DFT results

When Pd3Co5Si8 (space group Cm) is calculated with PBE, the D(E) averaged from about 0.4 eV below to about 0.4 eV above E_F is 0.337 states/eV per atom.

When Si8C3Ge5 (space group Cm) (+2.4% biaxial strain in the (001) plane) is calculated with PBE+D3(BJ), the D(E) averaged from about 0.4 eV below to about 0.4 eV above E_F is 0.130 states/eV per atom.

When TiRuO4 (space group P-42_1m) ((100) in-plane biaxial strain of +1%) is calculated with r2SCAN, the D(E) averaged from about 0.4 eV below to about 0.4 eV above E_F is 0.489 states/eV per atom, the E(ε) − E(0) is 1.409 meV/atom and the direction-averaged in-plane stress σ_ip (positive for tension) is 2.321 GPa.

When Li4MnCo3O8 (space group R-3m) (-2% biaxial strain in the (0001) plane) is calculated with PBEsol (remark: doubtful), the D(E) averaged from about 0.4 eV below to about 0.4 eV above E_F is 0.295 states/eV per atom.